Calculated properties

the aqueous equilibrium [Co(H2O)6]²⁺ + I⁻ ⇌ [CoI(H2O)5]⁺ + H2O was studied in ωB97M-V/C-PCM//B3LYP-D4 with no outer waters (remark: the same calculation in ωB97M-V/SMD missed its lab check), where its log10 of the stability constant at 25 °C equals 3.2.

Within r²SCAN-D4/SMD//B3LYP-D4 with 12 explicit outer waters, the aqueous equilibrium [Pb(H2O)6]²⁺ + C3H4N2 ⇌ [Pb(C3H4N2)(H2O)5]²⁺ + H2O (ligand, in any protonation state: pyrazole) (remark: the same calculation in ωB97M-V/SMD missed its lab check; the method's mean absolute error on like measurements is 1.9 log units) is found to have a log10 of the stability constant at 25 °C of 1.4.

the aqueous equilibrium [Co(NH3)5(H2O)]²⁺ + NH3 ⇌ [Co(NH3)6]²⁺ + H2O was studied in ωB97M-V/SMD//B3LYP-D4 with 12 explicit outer waters (remark: this method missed its lab check; the method's mean absolute error on like measurements is 1.8 log units; a structure keeps a stray imaginary mode), where its log10 of the stability constant at 25 °C equals 0.8 and its standard reaction Gibbs energy at 25 °C equals -4.4 kJ mol⁻¹.

Within LC-ωPBE-D3(BJ)/SMD//B3LYP-D4 with no outer waters, the aqueous equilibrium [Co(H2O)6]³⁺ + C3H4N2 ⇌ [Co(C3H4N2)(H2O)5]³⁺ + H2O (ligand, in any protonation state: imidazole) (remark: the same calculation in ωB97M-V/SMD missed its lab check; the method's mean absolute error on like measurements is 8.8 log units; a ligand is largely a radical, so the oxidation state is only formal; a species may have a lower form) is found to have a log10 of the stability constant at 25 °C of 14.6.

Within ωB97M-V/SMD//B3LYP-D4 with 12 explicit outer waters, the ligand exchange reaction [Co(H<sub>2</sub>O)<sub>6</sub>]²⁺ + C<sub>3</sub>H<sub>3</sub>NS → [Co(C<sub>3</sub>H<sub>3</sub>NS)(H<sub>2</sub>O)<sub>5</sub>]²⁺ + H<sub>2</sub>O in water (ligand, in any protonation state: thiazole) (remark: this method missed its lab check; the method's mean absolute error on like measurements is 1.8 log units) is found to have a log10 of the stability constant at 25 °C of 5.0 and a standard reaction Gibbs energy at 25 °C of -28.3 kJ mol⁻¹.

the aqueous equilibrium [Ga(H2O)6]³⁺ + C2O4²⁻ ⇌ [Ga(C2O4)(H2O)4]⁺ + 2 H2O (ligand, in any protonation state: oxalate) was studied in ωB97M-V/SMD//B3LYP-D4 with no outer waters (remark: this method missed its lab check; the method's mean absolute error on like measurements is 8.1 log units), where its log10 of the stability constant at 25 °C equals 24.5 and its standard reaction Gibbs energy at 25 °C equals -139.9 kJ mol⁻¹.

the formation of [Cu(NH<sub>3</sub>)<sub>2</sub>]⁺ from [Cu(NH<sub>3</sub>)(H<sub>2</sub>O)<sub>2</sub>]⁺ and NH<sub>3</sub> in water with loss of 2 H<sub>2</sub>O was studied in DLPNO-CCSD(T)/CBS//B3LYP-D4 plus ωB97M-V/SMD solvation with no outer waters (remark: the same calculation in ωB97M-V/SMD missed its lab check; the method's mean absolute error on like measurements is 9.5 log units), where its log10 of the stability constant at 25 °C equals 10.6.

the aqueous-phase complex formation equilibrium [La(H<sub>2</sub>O)<sub>9</sub>]³⁺ + C<sub>2</sub>H<sub>4</sub>NO<sub>2</sub>⁻ ⇄ [La(C<sub>2</sub>H<sub>4</sub>NO<sub>2</sub>)(H<sub>2</sub>O)<sub>8</sub>]²⁺ + H<sub>2</sub>O (ligand, in any protonation state: glycinate) was studied in ωB97M-V/SMD//B3LYP-D4 with no outer waters (remark: this method missed its lab check; the method's mean absolute error on like measurements is 8.1 log units), where its log10 of the stability constant at 25 °C equals 5.2 and its standard reaction Gibbs energy at 25 °C equals -29.7 kJ mol⁻¹.

Within PBE0-D3(BJ)/SMD//B3LYP-D4 with no outer waters, the formation of [Fe(C<sub>2</sub>H<sub>3</sub>N)(H<sub>2</sub>O)<sub>5</sub>]³⁺ from [Fe(H<sub>2</sub>O)<sub>6</sub>]³⁺ and C<sub>2</sub>H<sub>3</sub>N in water with loss of H<sub>2</sub>O (ligand, in any protonation state: acetonitrile) (remark: the same calculation in ωB97M-V/SMD missed its lab check; the method's mean absolute error on like measurements is 8.8 log units) is found to have a log10 of the stability constant at 25 °C of -0.8.

Within PBE0-D3(BJ)/SMD//B3LYP-D4 with no outer waters, the reaction [Al(H<sub>2</sub>O)<sub>6</sub>]³⁺ + C<sub>5</sub>HF<sub>6</sub>O<sub>2</sub>⁻ ⇌ [Al(C<sub>5</sub>HF<sub>6</sub>O<sub>2</sub>)(H<sub>2</sub>O)<sub>4</sub>]²⁺ + 2 H<sub>2</sub>O in aqueous solution (ligand, in any protonation state: hexafluoroacetylacetonate) (remark: the same calculation in ωB97M-V/SMD missed its lab check; the method's mean absolute error on like measurements is 8.8 log units) is found to have a log10 of the stability constant at 25 °C of 10.1.

Within LC-ωPBE-D3(BJ)/SMD//B3LYP-D4 with no outer waters, the formation of [Al(NH<sub>2</sub>OH)(H<sub>2</sub>O)<sub>5</sub>]³⁺ from [Al(H<sub>2</sub>O)<sub>6</sub>]³⁺ and NH<sub>2</sub>OH in water with loss of H<sub>2</sub>O (ligand, in any protonation state: hydroxylamine) (remark: the same calculation in ωB97M-V/SMD missed its lab check; the method's mean absolute error on like measurements is 8.8 log units) is found to have a log10 of the stability constant at 25 °C of 5.8.

Within ωB97M-V/SMD//B3LYP-D4 with no outer waters, the anation of [BiCl<sub>2</sub>(H<sub>2</sub>O)<sub>6</sub>]⁺ by Cl⁻ to form [BiCl<sub>3</sub>(H<sub>2</sub>O)<sub>3</sub>] + 3 H<sub>2</sub>O in aqueous medium (remark: this method missed its lab check; the method's mean absolute error on like measurements is 8.1 log units) is found to have a log10 of the stability constant at 25 °C of 10.5 and a standard reaction Gibbs energy at 25 °C of -60.0 kJ mol⁻¹.